According to r2SCAN meta-GGA, Al₃P₂As (No. 44) (remark: without LO-TO splitting) has a highest phonon wavenumber at q = 0 (without LO–TO splitting) of 438 cm^-1.

According to HSEsol, K2TlPO4 (I-42m) has an electron effective mass m* of 0.97 m₀.

According to r2SCAN meta-GGA, AgBiW₂O₈ (No. 82) has an electron effective mass m* of 1.23 m₀.

According to HSE06 hybrid DFT, Mg2ZrPt4Ge (P4/mmm) has a lowest optical-branch frequency at the BZ center (negative for an imaginary mode) of 24.54 cm^-1.

At the r2SCAN meta-GGA level, 1T-PdSe₂ (No. 164) (at a pressure of 20 GPa) shows a lowest optical-branch frequency at the BZ center (negative for an imaginary mode) of 119.0 cm^-1.

According to PET-OMAD-S (machine-learned potential), Sc₂ZrN (No. 71) has a compression modulus of 95 GPa.

At the WC level, Mo₂WRu₃Ni₆ (No. 12) ((001) plane strained biaxially by -3.6%) shows a density of states within about 0.4 eV of the Fermi energy of 0.861 states/eV per atom.

At the MACE-MPA-0 (machine-learned potential) level, Na₂AgAuSe₂ (No. 187) (in the Na₂AgAuTe₂ lattice) (remark: without LO-TO splitting) shows a highest phonon wavenumber at q = 0 (without LO–TO splitting) of 126 cm^-1.

At the DFT-LDA level, CdHg₄Se₄Te (No. 119) shows a cell volume per atom of 29.1 A^3/atom.

According to PET-MAD-S 1.6 (machine-learned potential), CdZnSSe (P3m1) (-2.4% biaxial strain in the (0001) plane, other dimensions held) has a strain energy of 12.13 meV atom⁻¹ and a mean in-plane stress σ∥ (positive = tensile) of -3.530 GPa.

According to GGA-PBEsol, Ir₂PdMg₃ (No. 65) has an enthalpy of formation of -0.37 eV/atom.

According to TPSS, Mg₃Zn₂Ag₃ (No. 189) has a density of states within about 0.2 eV of the Fermi energy of 0.314 states/eV per atom.

According to GGA-PBEsol, CaPt₂Ge₂ (No. 139) (remark: without LO-TO splitting) has a highest phonon wavenumber at q = 0 (without LO–TO splitting) of 249 cm^-1.

According to PBEsol+DMFT, VPbO₂ (No. 166) (+3% [1-100] uniaxial strain, lateral dimensions fixed) has a long-time d-shell moment in the paramagnet (maximum over sites) of 1.958 μB and a largest instantaneous d-shell magnetic moment of 2.170 μB.

According to GGA-PBEsol, CdIn2SnO6 (R3) (+3% uniaxial strain along [1-100], other dimensions held) has a computed Eg^dir of 0.820 eV.

According to r²SCAN+D3(BJ)-ATM, In₂GaAl₂Sb₅ (No. 160) (at a pressure of 1 GPa) has a cell volume per atom of 30.6 A^3/atom.

At the GGA-PBEsol level, Ti₃NbC₄ (No. 166) shows a cell volume per atom of 10.2 A^3/atom.

At the HSE06 hybrid DFT level, Ba₂LaRuO₆ (No. 2) (at a pressure of 8 GPa) (remark: not the ground state) shows a lowest optical-branch frequency at the BZ center (negative for an imaginary mode) of 58.52 cm^-1.

According to GGA-PBEsol, ZrMo₂B₂ (No. 139) has a lowest optical-branch frequency at the BZ center (negative for an imaginary mode) of 157.9 cm^-1.

At the PET-MAD-S 1.6 (machine-learned potential) level, Au₆CdAg (No. 65) shows a compression modulus of 107 GPa.

According to r2SCAN meta-GGA, Ga2Al5As5P2 (R3m) has a lowest optical-branch frequency at the BZ center (negative for an imaginary mode) of 43.27 cm^-1, a direction-averaged lattice contribution to the thermal conductivity at 300 K of 54.79 W/(m K), a phonon thermal conductivity perpendicular to the c-axis at 300 K of 59.18 W/(m K), a lattice thermal conductivity κL along c at 300 K of 46.00 W/(m K) and a mean κ_lat of the monoisotopic crystal at T = 300 K of 55.69 W/(m K).

According to r2SCAN meta-GGA, Al₂B₂AsBi₃ (No. 5) has a cell volume per atom of 23.8 A^3/atom.

At the r²SCAN+D3(BJ) level, HfSnS₃Se (No. 8) shows a density ρ of 5.559 g/cm3, an average nearest-neighbour interatomic distance of 2.581 Å, an a-axis length of 6.380 Å, a lattice constant b of 3.683 Å, a unit cell dimension c of 12.01 Å and a conventional unit cell angle β of 90.00 degrees.

At the r2SCAN meta-GGA level, In₂Ga₅Sb₇ (No. 119) shows an enthalpy of formation of -0.21 eV/atom.